First-principles data

ordered PtGe0.5Si0.5 in Pmc21; PET-MAD-S 1.6 (machine-learned potential); frequency of the lowest Γ-point optical mode (negative values denote imaginary frequencies): -31.54 cm-1